DFT results

Task: estimate the r²SCAN result for cubic AsB.
Answer: B–As distance to the 4 nearest As neighbors 2.07 Å and longitudinal force constant ΦL(B–As) for the 4 As atoms nearest to B 8.2 eV/Å²